Computed values

LAK predicts that Z-phase CrNbN has an electronic DOS in a window of about ±0.2 eV centered on the Fermi energy of 0.371 states/eV per atom.